Computed values

| crystal | space group | case | functional | remark | result |
|---|---|---|---|---|---|
| Hf2ZrC2N | Cm | - | r2SCAN | - | density of states within about 0.4 eV of the Fermi energy 0.159 states/eV per atom; mixing energy relative to Zr3C2N and Hf3C2N in the P-3m1 structure 3.886 meV/atom |
| CuSnSb | P3m1 | neutral V(Sn), 27-atom cell, from the pure elements | HSE06 | doubtful: it includes the strain energy of another functional's geometry | formation energy E_f 0.72 eV |
| Fe4PtNi | Pmmm | (110) surface, 8.3 Å film | PBEsol | doubtful | surface formation energy 2.29 J m-2 |
| Cu3NbS2Te2 | Cmm2 | Cl(Te), 1 in 8 | PBEsol | - | cell spin magnetic moment 0.984 Bohr magnetons; maximum spin magnetic moment on a single atom 0.374 Bohr magnetons |
| cadmium diphosphide (CdP2) | Pna21 | Mn(P) (site 2 of 2), 1 in 16 | LDA | - | cell spin magnetic moment 4 Bohr magnetons; maximum spin magnetic moment on a single atom 3.931 Bohr magnetons |
| Ta2WAl | P4/mmm | (110) surface, 9.4 Å film | r2SCAN | - | vacuum work function 4.96 eV |
| BaCu2P4 | Fddd | (010) surface, 12.6 Å film | HSE06 | doubtful: it includes the strain energy of another functional's geometry | surface formation energy 0.71 J m-2 |
| Sc3PdAg2 | P4/mmm | (110) surface, 9.4 Å film | PBEsol | - | surface formation energy 1.29 J m-2 |
| NiCu3 | C2/m | neutral He(i), 32-atom cell | r2SCAN | - | density of states within about 0.4 eV of the Fermi energy 0.439 states/eV per atom |
| Ca5P3H | P63/mcm | - | HSE06 | - | calculated largest spacing between adjacent energy levels near the Fermi level 1.333 eV; calculated E_gap (HOMO-LUMO) 1.333 eV |
| Sr2CaAg3 | P-3m1 | - | PBEsol | - | bulk modulus K 36 GPa |
| Pb3Sn2HgTe6 | Pm | P(Te) (next to 5 Pb and 1 Sn), 1 in 12 | LDA | doubtful: it includes the strain energy of another functional's geometry | substitution energy 1.06 eV |